Task: estimate the r2SCAN+rVV10 result for the 121Sb Mössbauer spectrum of Ba10Sb4O3 (I4/mmm).
Answer: average isomer shift relative to InSb 1.30 mm/s

Q: What does r2SCAN give for K6SrO4 (P63mc)?
A: The distance between the nearest strontium and oxygen atoms is 2.35 angstrom and the distance between the nearest potassium and oxygen atoms is 2.60 angstrom.

Task: estimate the r2SCAN result for BaSiN2 (Pnma).
Answer: EFG tensor eigenvalue V_zz for Ba 11.1 ×10²¹ V/m², (V_xx − V_yy)/V_zz at the Ba site 0.86, size of the Ba NMR quadrupolar coupling C_Q 63.4 MHz, highest-frequency Ba NQR line 35.4 MHz, EFG tensor eigenvalue V_zz for Si -0.84 ×10²¹ V/m² and (V_xx − V_yy)/V_zz at the Si site 0.39

Q: What does r2SCAN give for LaMgPbH (P4/nmm)?
A: The distance between the nearest lanthanum and hydrogen atoms is 2.52 angstrom and the distance between the nearest magnesium and lead atoms is 2.95 angstrom.

Task: estimate the r2SCAN+U result for Mn3CrSn2(PO4)6 (P1).
Answer: elastic tensor component C45 0.8 GPa, elastic tensor component C46 9.3 GPa and elastic tensor component C56 12.9 GPa

Q: What does r2SCAN give for Ni5Ga2Sn (I4/mmm)?
A: The absorptive part of the interband relative permittivity at 0.5 eV is 57, the absorptive part of the interband relative permittivity at 0.75 eV is 76, the absorptive part of the interband relative permittivity at 1 eV is 50, the absorptive part of the interband relative permittivity at 1.25 eV is 32, the absorptive part of the interband relative permittivity at 1.5 eV is 21 and the absorptive part of the interband relative permittivity at 2 eV is 15.

Q: What does r2SCAN+U give for TaV2O6 (P1)?
A: The formation energy is -2.71 eV atom⁻¹.

Q: What does r2SCAN give for Y6AgS5 (C2/m)?
A: The ρλ product along the least favorable axis is 35.6 ×10⁻¹⁶ Ω m².

Task: estimate the r2SCAN result for Sc3IrCu2Al3 (P-62m).
Answer: volume-normalized absorption cross section of a small nanosphere in water (400–700 nm) 20 μm²/μm³ and volume-normalized absorption cross section of a small nanosphere in water (700–1350 nm) 7.9 μm²/μm³

Q: What does r2SCAN give for Ag2In3Sn4 (C2/m)?
A: The ⟨q_Bader⟩(Ag) is -0.34 e, the ⟨q_Bader⟩(In) is 0.26 e and the ⟨q_Bader⟩(Sn) is -0.03 e.

Task: estimate the r2SCAN shifted to the HSE06 gap result for PdAuF5 (P-1).
Answer: n_∞ 2.07, optical permittivity ε_opt 4.30, refractive index n (λ = 589 nm) 2.50, zero-frequency electronic birefringence Δn(0) 0.410, birefringence Δn at 589 nm 0.725 and E_onset (direct absorption, α = 1/μm) 2.17 eV

Q: What does r2SCAN give for Sr2Al3O6F (P-1)?
A: The per-atom electron population of the occupied Al(3p) states is 0.7, the mean energy of the filled aluminum 3p states measured from the valence band edge is -2.68 eV, the per-atom electron population of the occupied O(2p) states is 5.3, the mean energy of the filled oxygen 2p states measured from the valence band edge is -1.67 eV, the per-atom electron population of the occupied F(2p) states is 5.8 and the mean energy of the filled fluorine 2p states measured from the valence band edge is -2.44 eV.

Q: What does r2SCAN+U give for K3V2MoO8 (P-3m1)?
A: The largest magnetic moment from the spin density integrated over an atomic sphere is 1.66 μB.

Task: estimate the r2SCAN result for Y2Mg3Ni2 (C2/m).
Answer: cell volume per atom 20.9 Å^3/atom

Q: What does r2SCAN give for SrPdGa11 (C2/m)?
A: The absorptive part of the interband relative permittivity at 3 eV is 14 and the absorptive part of the interband relative permittivity at 5 eV is 3.8.

Q: What does r2SCAN give for SrCa2LaCo (P4/mmm)?
A: The EFG tensor eigenvalue V_zz for Sr is 1.13 ×10²¹ V/m², the (V_xx − V_yy)/V_zz at the Sr site is 0.00, the size of the Sr NMR quadrupolar coupling C_Q is 8.33 MHz, the highest-frequency Sr NQR line is 1.39 MHz, the EFG tensor eigenvalue V_zz for Ca is -4.21 ×10²¹ V/m² and the (V_xx − V_yy)/V_zz at the Ca site is 0.14.

Task: estimate the r2SCAN+rVV10 result for Sr3ZnBi (C2/m).
Answer: cell volume per atom 37.6 Å^3/atom

Task: estimate the r2SCAN+U result for BaV(AsO4)2 (C2/m).
Answer: B/G 1.44, longitudinal wave speed c_L 5.03 km/s, shear wave velocity 3.02 km/s, mean sound velocity v_m 3.34 km/s, Debye temp. 409 K and minimum phonon thermal conductivity 1.0 W/m-K

Task: estimate the r2SCAN result for YZrGe (P4/nmm) (remark: metallic, and in good metals electrons carry most of the heat).
Answer: κ_el at 300 K from the Wiedemann–Franz relation 12 W/m-K, B/G 1.80, longitudinal wave speed c_L 5.01 km/s, shear wave velocity 2.83 km/s, mean sound velocity v_m 3.15 km/s, Debye temp. 329 K and minimum phonon thermal conductivity 0.73 W/m-K

Q: What does r2SCAN+U give for TiVO4 (C2/m)?
A: The electron effective mass is 10.00 m_0.

Q: What does r2SCAN give for La6Mg23Ir (Fm-3m)?
A: The distance between the nearest lanthanum and iridium atoms is 2.89 angstrom and the nearest-neighbour Mg–Mg distance is 3.00 angstrom.

Q: What does r2SCAN give for CeRhAl (Pnma)?
A: The DOS at the Fermi level is 1.11 per eV per atom.

Task: estimate the r2SCAN+U shifted to the HSE06 gap result for h-YFO (P63/mmc).
Answer: refractive index perpendicular to the c axis at 589 nm 2.15 and refractive index along the c axis at 589 nm 2.12

Task: estimate the r2SCAN result for the 119Sn Mössbauer spectrum of LaAu3Sn (Cmcm).
Answer: δ_IS (Sn, rel. to CaSnO3 or SnO2) 2.34 mm/s, Mössbauer quadrupole splitting of tin 1.05 mm/s, EFG tensor eigenvalue V_zz for Sn -12.3 ×10²¹ V/m² and (V_xx − V_yy)/V_zz at the Sn site 0.43